Calculated properties

Formula; Symmetry; System; Functional; Result
NiAu4; Immm, orthorhombic; on the lattice of PdAu4; LDA (VWN); density of states within about 0.2 eV of the Fermi energy 0.623 states/eV per atom
Sr2Au3Ag4; Fmmm, orthorhombic; on the lattice of Sr2Pd3Ag4; HSE; density of states within about 0.2 eV of the Fermi energy 0.277 states/eV per atom
ZrNiGe; P4/nmm; -; HSE; density of states within about 0.2 eV of the Fermi energy 0.271 states/eV per atom
ScAuPd4; F-43m; on the lattice of ErAuPd4; HSE; density of states within about 0.2 eV of the Fermi energy 0.461 states/eV per atom
ScRhIn5; P4/mmm, tetragonal; -; r²SCAN; density of states within about 0.2 eV of the Fermi energy 0.298 states/eV per atom
SrZrSb; I4/mmm; -; r²SCAN; density of states within about 0.2 eV of the Fermi energy 0.880 states/eV per atom
ZrTa2SiC4; P3m1; -; r²SCAN; "density of states within about 0.2 eV of the Fermi energy 0.570 states/eV per atom; polycrystalline shear modulus in the Voigt-Reuss-Hill approximation 64.80 GPa; E_VRH 174.3 GPa; stiffness matrix element C11 301.5 GPa; stiffness matrix element C12 121.3 GPa; stiffness matrix element C13 144.7 GPa"
MoCo7; P-6m2, hexagonal; -; v2-sregTM; "density of states within about 0.2 eV of the Fermi energy 0.820 states/eV per atom; spin polarization around the Fermi energy -42.73 %; maximum spin magnetic moment on a single atom 1.748 μB"